tetragonal PbTcO$_{3}$ [I4/mcm] by r2SCAN => density ρ 9.29 g/cm3, energy above the lowest-energy combination of other phases 14 meV atom⁻¹, atomization energy per atom 5.02 eV per atom
triclinic SrYMgTaO$_{6}$ [P$\bar{1}$] by r2SCAN => density ρ 6.49 g/cm3, energy above the lowest-energy combination of other phases 31 meV atom⁻¹, atomization energy per atom 6.65 eV per atom
triclinic (C$_{16}$H$_{17}$ONTe)(C$_{16}$H$_{17}$O$_{2}$N) [P1] by r²SCAN+D4 => density ρ 1.51 g/cm3, energy above the lowest-energy combination of other phases 199 meV atom⁻¹
Pt3CuAg2 [P-3m1] by r2SCAN => density ρ 15.72 g/cm3, energy above the lowest-energy combination of other phases 4 meV atom⁻¹, atomization energy per atom 4.56 eV per atom, electronic density of states at the Fermi level N(E$_{F}$) 0.39 per eV per atom